{"formula": "cubic Rb2CrBr6", "sg": "No. 225", "xc": "r2SCAN+U+rVV10", "4p orbital population per Rb atom (occupied states)": 6.0, "barycentre of the filled part of the Rb 4p band referenced to the Fermi energy [eV]": -9.13, "3d orbital population per Cr atom (occupied states)": 4.6, "barycentre of the filled part of the Cr 3d band referenced to the Fermi energy [eV]": -1.82, "4p orbital population per Br atom (occupied states)": 5.4, "barycentre of the filled part of the Br 4p band referenced to the Fermi energy [eV]": -1.41}
{"formula": "orthorhombic CaFe2O2(PO4)2", "sg": "No. 70", "xc": "r2SCAN+U", "3d orbital population per Fe atom (occupied states)": 5.6, "barycentre of the filled part of the Fe 3d band referenced to the Fermi energy [eV]": -6.22, "3p orbital population per P atom (occupied states)": 1.0, "barycentre of the filled part of the P 3p band referenced to the Fermi energy [eV]": -5.73, "2p orbital population per O atom (occupied states)": 5.0, "barycentre of the filled part of the O 2p band referenced to the Fermi energy [eV]": -3.34}
{"formula": "hexagonal CaCuGe", "sg": "No. 194", "xc": "DFT (r2SCAN)", "3d orbital population per Cu atom (occupied states)": 9.7, "barycentre of the filled part of the Cu 3d band referenced to the Fermi energy [eV]": -3.04, "4s orbital population per Ge atom (occupied states)": 1.6, "barycentre of the filled part of the Ge 4s band referenced to the Fermi energy [eV]": -8.32, "4p orbital population per Ge atom (occupied states)": 3.8, "barycentre of the filled part of the Ge 4p band referenced to the Fermi energy [eV]": -2.01}
{"formula": "monoclinic Lu2GeO5", "sg": "No. 14", "xc": "DFT (r2SCAN)", "4p orbital population per Ge atom (occupied states)": 1.0, "occupied Ge 4p band centre relative to the VBM [eV]": -3.90, "2p orbital population per O atom (occupied states)": 5.0, "occupied O 2p band centre relative to the VBM [eV]": -2.11}
{"formula": "trigonal RbKUCl6", "sg": "No. 163", "xc": "r2SCAN+U", "4p orbital population per Rb atom (occupied states)": 6.0, "occupied Rb 4p band centre relative to the VBM [eV]": -9.73, "3p orbital population per K atom (occupied states)": 6.0, "occupied K 3p band centre relative to the VBM [eV]": -12.40, "6d orbital population per U atom (occupied states)": 2.1, "5f orbital population per U atom (occupied states)": 2.7}
{"formula": "hexagonal Sc2Zn6Ge3", "sg": "No. 189", "xc": "DFT (r2SCAN)", "4p orbital population per Ge atom (occupied states)": 3.9, "barycentre of the filled part of the Ge 4p band referenced to the Fermi energy [eV]": -3.62}
{"formula": "monoclinic NH4NaNi3(P2O7)2·2H2O", "sg": "No. 15", "xc": "r2SCAN+U", "2p orbital population per N atom (occupied states)": 4.2, "occupied N 2p band centre relative to the VBM [eV]": -7.92, "1s orbital population per H atom (occupied states)": 0.4, "occupied H 1s band centre relative to the VBM [eV]": -7.71}
{"formula": "monoclinic ordered VSe0.5S1.5", "sg": "No. 6", "xc": "r2SCAN+rVV10", "3d orbital population per V atom (occupied states)": 3.7, "barycentre of the filled part of the V 3d band referenced to the Fermi energy [eV]": -2.79, "4p orbital population per Se atom (occupied states)": 4.3, "barycentre of the filled part of the Se 4p band referenced to the Fermi energy [eV]": -3.01, "3p orbital population per S atom (occupied states)": 4.5, "barycentre of the filled part of the S 3p band referenced to the Fermi energy [eV]": -3.55}
{"formula": "CsCl-type GdAg", "xc": "DFT (r2SCAN)", "5d orbital population per Gd atom (occupied states)": 2.2, "barycentre of the filled part of the Gd 5d band referenced to the Fermi energy [eV]": -1.90, "4f orbital population per Gd atom (occupied states)": 7.0, "barycentre of the filled part of the Gd 4f band referenced to the Fermi energy [eV]": -5.90, "4d orbital population per Ag atom (occupied states)": 9.7, "barycentre of the filled part of the Ag 4d band referenced to the Fermi energy [eV]": -5.14}
{"formula": "NbVMn2", "sg": "Fm-3m", "xc": "DFT (r2SCAN)", "4d orbital population per Nb atom (occupied states)": 4.5, "barycentre of the filled part of the Nb 4d band referenced to the Fermi energy [eV]": -2.46, "3d orbital population per V atom (occupied states)": 3.8, "barycentre of the filled part of the V 3d band referenced to the Fermi energy [eV]": -1.89, "3d orbital population per Mn atom (occupied states)": 5.8, "barycentre of the filled part of the Mn 3d band referenced to the Fermi energy [eV]": -2.30}
{"formula": "β-Zr", "sg": "Im-3m", "xc": "DFT (r2SCAN)", "4d orbital population per Zr atom (occupied states)": 3.1, "barycentre of the filled part of the Zr 4d band referenced to the Fermi energy [eV]": -1.19}
{"formula": "cubic antiperovskite Ca3AuN", "xc": "DFT (r2SCAN)", "5d orbital population per Au atom (occupied states)": 9.9, "barycentre of the filled part of the Au 5d band referenced to the Fermi energy [eV]": -4.47, "2p orbital population per N atom (occupied states)": 4.9, "barycentre of the filled part of the N 2p band referenced to the Fermi energy [eV]": -2.09}